Computed values

1. HfNbC2 [P4/mmm], (110) surface, 6.9 Å film: DFT (LDA) (remark: doubtful: it includes the strain energy of another functional's geometry) surface energy σ 1.91 J m-2
2. AuNaSe (11$\bar{2}$0) [P6$_3$/mmc, #194], 4.4 Å thin film: DFT-PBEsol surface energy σ 0.33 J m-2
3. Al$_2$PSb (11$\bar{2}$0) [R3m, #160], 6.2 Å thin film: PET-MAD-S 1.6 (machine-learned potential) surface energy σ 0.70 J m-2
4. TiGeSi (010) [Fdd2, #43], 10.8 Å thin film: rev-vdW-DF2 (remark: doubtful: it includes the strain energy of another functional's geometry) surface energy σ 1.89 J m-2